Simulation summary

LaPt₄CuGa₂ (R3̄m, rhombohedral) by r²SCAN => N(E) within ~0.4 eV of EF 0.397 states/eV per atom
AlB2-type CrB2 (P6/mmm), Sb substituting for Cr, 1 in 8 by r²SCAN => N(E) within ~0.4 eV of EF 0.337 states/eV per atom, spin polarisation in the vicinity of the Fermi level 48.67 %, net magnetic moment of the simulation cell (spin only) 15.78 μ_B, maximum atom-resolved spin moment 2.570 μ_B
delta-AuSn, Cd on the Au site, 1 in 16 by r²SCAN (remark: doubtful) => N(E) within ~0.4 eV of EF 0.325 states/eV per atom
CaZn₃Al (I4mm, tetragonal) by HSEsol => N(E) within ~0.4 eV of EF 0.353 states/eV per atom
Ca2YCu2 (P4/mbm) by GGA-PBEsol => N(E) within ~0.4 eV of EF 0.766 states/eV per atom
Hf3TaNb3C7 (Cm) by rVV10 => N(E) within ~0.4 eV of EF 0.286 states/eV per atom
ZrWN₂ (P6̄, hexagonal), Hf on the Zr site (3-fold site), 11.1% Hf by rev-vdW-DF2 => N(E) within ~0.4 eV of EF 0.165 states/eV per atom
TiSbTe (Immm, orthorhombic) by HSE => N(E) within ~0.4 eV of EF 0.177 states/eV per atom
Ca4Bi2Sb (I-42d) by r²SCAN => N(E) within ~0.4 eV of EF 0.582 states/eV per atom
Sr₂AgGeSi₂ (Fmmm, orthorhombic), neutral interstitial O atom, 24-atom cell by r2SCAN+D3(BJ) (remark: doubtful: the average over energy may be far from the value at the Fermi level itself, and can even change the other way) => N(E) within ~0.4 eV of EF 0.215 states/eV per atom
Y₅Sc₃ (P4mm, tetragonal), neutral Y self-interstitial, 32-atom cell by GGA-PBEsol => N(E) within ~0.4 eV of EF 1.536 states/eV per atom
HfTiGe (P4/nmm, tetragonal), Zr on the Hf site, 1 in 8 by TM => N(E) within ~0.4 eV of EF 0.772 states/eV per atom
CaPdAlSi₂ (I4̄m2, tetragonal), Ga on the Si site, 1 in 18 by r²SCAN => N(E) within ~0.4 eV of EF 0.201 states/eV per atom
delafossite PdCoO2 (R-3m), Au substituting for Co, 1 in 7 by WC => N(E) within ~0.4 eV of EF 0.448 states/eV per atom
SrMgGaGe₂ (I4̄m2, tetragonal), neutral vacancy on the Mg sublattice, 25-atom cell by r2SCAN+rVV10 => N(E) within ~0.4 eV of EF 0.327 states/eV per atom
Hf₃Te₂ (I4/mmm, tetragonal), Cd on the Hf site (10-fold site), 1 in 15 by MS0 => N(E) within ~0.4 eV of EF 0.533 states/eV per atom